Simulation summary

[r2SCAN] Y8GeAs3Te3 (R-3m), neutral Y vacancy (6-fold site), 30-atom cell: density of states within about 0.4 eV of the Fermi level = 0.354 states/eV per atom
[AM05] V3Cr5 (Im-3m): density of states within about 0.4 eV of the Fermi level = 0.787 states/eV per atom
[HSE06] BaCoGa6 (P4/mmm), Zn substituting for Ga (next to 5 Ga), 8.33% Zn: density of states within about 0.4 eV of the Fermi level = 0.353 states/eV per atom
[r2SCAN-L] monoclinic PdPt23Te12 (Cm, monoclinic): density of states within about 0.4 eV of the Fermi level = 0.451 states/eV per atom
[PBEsol] Mg2Si (P-62m), As substituting for Si (site 2 of 2), 1 in 18: density of states within about 0.4 eV of the Fermi level = 0.238 states/eV per atom
[PBEsol] hexagonal Mo2Ga2C (P63/mmc, hexagonal), substitutional As on the Ga site (As_Ga), 1 out of 16: density of states within about 0.4 eV of the Fermi level = 0.416 states/eV per atom
[vdW-DF2] tetragonal YPtZnAl2 (I4mm, tetragonal): density of states within about 0.4 eV of the Fermi level = 0.507 states/eV per atom
[r2SCAN+D3(BJ)] monoclinic Nb2Sn4S6Se5Cl (Cm, monoclinic), closely spaced impurity pair (remark: doubtful: the average over energy may be far from the value at the Fermi level itself, and can even change the other way): density of states within about 0.4 eV of the Fermi level = 0.161 states/eV per atom
[optPBE-vdW] tetragonal HfTi2V2N5 (I4/mmm, tetragonal): density of states within about 0.4 eV of the Fermi level = 0.622 states/eV per atom
[PBEsol] tetragonal BaZn2Ga6 (P4/mmm, tetragonal), neutral Zn vacancy (V_Zn), 36-atom host supercell: density of states within about 0.4 eV of the Fermi level = 0.353 states/eV per atom
[r2SCAN] monoclinic Ti5NbNi6Ag3 (Cm, monoclinic), dopants far apart: density of states within about 0.4 eV of the Fermi level = 0.771 states/eV per atom
[TM] tetragonal Hf5TiZr2O2 (I4/mmm, tetragonal): density of states within about 0.4 eV of the Fermi level = 0.792 states/eV per atom